Calculated properties

Within r2SCAN+SOC, hexagonal ordered Ga0.75Al0.25Se (P6_3mc, no. 186) is found to have a spin-orbit-induced spin splitting in the valence band of 0.00 meV, a CB spin splitting of 0.00 meV and a k-linear conduction-band spin-splitting coefficient of 0.07 eV Å.
monoclinic RbK3Cu2P2 (Pm, no. 6) was studied in r2SCAN+SOC, where its spin-orbit-induced spin splitting in the valence band equals 0.00 meV and its CB spin splitting equals 0.00 meV.
monoclinic C14H16O2 (P2_1, no. 4) was studied in r2SCAN+SOC, where its spin-orbit-induced spin splitting in the valence band equals 0.00 meV and its CB spin splitting equals 0.00 meV.
KAc2(IO6)(O2) (P2/m) was studied in r2SCAN+SOC, where its spin-orbit-induced spin splitting in the valence band equals 0.00 meV, its valence-band linear Rashba/Dresselhaus spin-splitting coefficient equals 0.00 eV Å, its CB spin splitting equals 0.00 meV and its k-linear conduction-band spin-splitting coefficient equals 0.00 eV Å.